Simulation summary

ScSbO4 (Cmmm), +0.8% uniaxial strain along [010]; DFT-PBEsol; total energy per atom referenced to zero strain 0.532 meV per atom; longitudinal stress in uniaxial tension (+) or compression (−) 2.174 GPa
rhombohedral Mg₄ZnS₃Se₂ (R3m), -1% biaxial strain in the (0001) plane; DFT-r2SCAN; total energy per atom referenced to zero strain 1.652 meV per atom; average of the two in-plane principal stresses (tension taken as positive) -1.143 GPa
orthorhombic Cu₂SiO₃ (Cmc2₁), -1.6% biaxial strain in the (100) plane; rVV10; total energy per atom referenced to zero strain 3.043 meV per atom; average of the two in-plane principal stresses (tension taken as positive) -1.983 GPa
Ag2PbBr4 (C2/m), +1.5% biaxial strain in the (010) plane; DFT-r2SCAN (remark: doubtful: it relaxed to a cell whose proportions differ from the given one's by over 8%); total energy per atom referenced to zero strain 1.198 meV per atom; average of the two in-plane principal stresses (tension taken as positive) 0.393 GPa
tetragonal BSi₂As (I4̄2d), +1% biaxial strain in the (100) plane; r2SCAN+SOC; total energy per atom referenced to zero strain 2.348 meV per atom; average of the two in-plane principal stresses (tension taken as positive) 2.285 GPa
tetragonal TaMo₈ (I4/mmm), +2.25% shear strain between [001] and [100]; MACE-MPA-0 (machine-learned potential); total energy per atom referenced to zero strain 2.121 meV per atom; tangential stress 1.905 GPa
MgTe (R-3m), +2% uniaxial strain along [11-20], other dimensions held; PET-OMat-S+D3(BJ) (machine-learned potential); total energy per atom referenced to zero strain 2.047 meV per atom; longitudinal stress in uniaxial tension (+) or compression (−) 1.006 GPa
orthorhombic Al₂BP₃ (Imm2), +0.75% biaxial strain in the (001) plane; DFT (LDA); total energy per atom referenced to zero strain 1.019 meV per atom; average of the two in-plane principal stresses (tension taken as positive) 1.314 GPa